{"formula": "tetragonal Ga6TiLi", "sg": "P4/mmm", "xc": "DFT-r2SCAN", "total magnetic moment per atom [μB per atom]": 0.00}
{"formula": "orthorhombic In5Ag6Ca3", "sg": "Immm", "xc": "DFT-r2SCAN", "total magnetic moment per atom [μB per atom]": 0.00}
{"formula": "orthorhombic CaSrSi", "sg": "Pnma", "xc": "vdW-DF-cx", "total magnetic moment per atom [μB per atom]": 0.00}
{"formula": "monoclinic VMg3O4", "sg": "P2/c", "xc": "r²SCAN+U", "total magnetic moment per atom [μB per atom]": 0.00}
{"formula": "monoclinic Bi2Ir", "sg": "P2_1/c", "xc": "r²SCAN+rVV10", "total magnetic moment per atom [μB per atom]": 0.00}
{"formula": "CuCd2GaS4", "sg": "Cm", "xc": "DFT-HSE06", "total magnetic moment per atom [μB per atom]": 0.00}
{"formula": "orthorhombic Nb3N2", "sg": "Immm", "xc": "DFT-r2SCAN", "total magnetic moment per atom [μB per atom]": 0.00}
{"formula": "Hf5Sn3B", "sg": "P63/mcm", "xc": "DFT-r2SCAN", "total magnetic moment per atom [μB per atom]": 0.00}
{"formula": "cubic Co6Pa2C", "sg": "Fm-3m", "xc": "revTPSS", "total magnetic moment per atom [μB per atom]": 0.00}
{"formula": "Cu2HgSiSe4", "sg": "Pmn21", "xc": "DFT-HSE06", "total magnetic moment per atom [μB per atom]": 0.00}
{"formula": "orthorhombic V3O4F2", "sg": "Pmn2_1", "xc": "r²SCAN+U", "total magnetic moment per atom [μB per atom]": 0.56}
{"formula": "orthorhombic Ta3LaSr2O11", "sg": "Immm", "xc": "DFT-r2SCAN", "total magnetic moment per atom [μB per atom]": 0.00}
{"formula": "PrRhGe3", "sg": "I4mm", "xc": "DFT-r2SCAN", "remark": "4f moments left out", "total magnetic moment per atom [μB per atom]": 0.00}
{"formula": "monoclinic SnAg2Ba2", "sg": "C2/c", "xc": "DFT-r2SCAN", "total magnetic moment per atom [μB per atom]": 0.00}
{"formula": "MgNiCu", "sg": "Cmcm", "xc": "DFT-r2SCAN", "total magnetic moment per atom [μB per atom]": 0.00}
{"formula": "monoclinic ScNaSi2O6", "sg": "C2/c", "xc": "DFT-HSE06", "total magnetic moment per atom [μB per atom]": 0.00}
{"formula": "trigonal Sn2CuCoSc2", "sg": "P3m1", "xc": "DFT-r2SCAN", "total magnetic moment per atom [μB per atom]": 0.00}
{"formula": "hexagonal GaNiSm", "sg": "P-62m", "xc": "DFT-r2SCAN", "remark": "4f moments left out", "total magnetic moment per atom [μB per atom]": 0.00}
{"formula": "monoclinic ordered MgGeSb1.5P0.5", "sg": "C2", "xc": "DFT-r2SCAN", "total magnetic moment per atom [μB per atom]": 0.00}
{"formula": "tetragonal Mo5VB4", "sg": "P4/m", "xc": "DFT-r2SCAN", "total magnetic moment per atom [μB per atom]": 0.00}
{"formula": "rhombohedral ZnThAsN", "sg": "R-3m", "xc": "DFT-r2SCAN", "total magnetic moment per atom [μB per atom]": 0.00}
{"formula": "tetragonal Tc3Ti2", "sg": "I4/mmm", "xc": "DFT-r2SCAN", "total magnetic moment per atom [μB per atom]": 0.00}
{"formula": "C49 HfSi2", "sg": "Cmcm", "xc": "r²SCAN+rVV10", "total magnetic moment per atom [μB per atom]": 0.00}
{"formula": "DyAuIn2", "sg": "I4/mmm", "xc": "DFT-r2SCAN", "remark": "4f moments left out", "total magnetic moment per atom [μB per atom]": 0.00}
{"formula": "Y2GaSe", "sg": "Cmcm", "xc": "DFT-r2SCAN", "total magnetic moment per atom [μB per atom]": 0.00}
{"formula": "PtSbSe", "sg": "P213", "xc": "DFT-r2SCAN", "total magnetic moment per atom [μB per atom]": 0.00}
{"formula": "trigonal SbTeCl", "sg": "P3m1", "xc": "DFT-r2SCAN", "total magnetic moment per atom [μB per atom]": 0.00}
{"formula": "monoclinic Co12Fe5Sm2C", "sg": "C2/m", "xc": "DFT-r2SCAN", "remark": "4f moments left out", "total magnetic moment per atom [μB per atom]": 1.64}
{"formula": "Mg2ZnSeS2", "sg": "Cmc21", "xc": "DFT-r2SCAN", "total magnetic moment per atom [μB per atom]": 0.00}
{"formula": "NaYP4O12", "sg": "Cc", "xc": "r²SCAN+rVV10", "total magnetic moment per atom [μB per atom]": 0.00}
{"formula": "CaMg5Sb4", "sg": "P-3m1", "xc": "r²SCAN+rVV10", "total magnetic moment per atom [μB per atom]": 0.00}
{"formula": "hexagonal Al3Ir", "sg": "P6_3/mmc", "xc": "DFT-r2SCAN", "total magnetic moment per atom [μB per atom]": 0.00}